Ga4 Sr3 Zn2 (space group C2/m) by DFT (r2SCAN) => Sr 4d partial density of states at the Fermi level per eV per Sr atom 0.61, Zn 3d partial density of states at the Fermi level per eV per Zn atom 0.014, Ga 4s partial density of states at the Fermi level per eV per Ga atom 0.020, Ga 4p partial density of states at the Fermi level per eV per Ga atom 0.72